Calculated properties

crystal; system; method; remark; excess s-electron population in the atomic sphere over that of the same atom in the absence of the defect
amorphous oxide of In and Zn in the atomic ratio 5:1; "In atom (with a share of the trapped electrons; neighbours O at 2.06, 2.11, 2.20 and 2.21 Å; nearest metal Zn at 3.06 Å; 2.06 Å from the defect) at an O vacancy (charge 0; the missing O was bonded to 3 In and 1 Zn; nearest metals In at 2.1 Å, Zn at 2.1 Å, In at 2.1 Å, In at 2.4 Å and In at 3.8 Å)"; r2SCAN; "a learned potential made the glass; it may ionize in a larger cell"; 0.10
amorphous Ga-Zn oxide (Ga:Zn = 2:1); "Zn atom (with a share of the trapped electrons; neighbours O at 1.90, 2.01 and 2.46 Å; nearest metal Ga at 2.36 Å; 2.55 Å from the defect) at interstitial H (charge -1; as a hydroxyl; nearest metals Ga at 2.4 Å, Zn at 2.5 Å, Zn at 2.6 Å, Zn at 2.6 Å and Ga at 2.7 Å)"; r2SCAN; "a learned potential made the glass; metals trap two of the electrons; includes a lasting rearrangement of the glass"; 0.10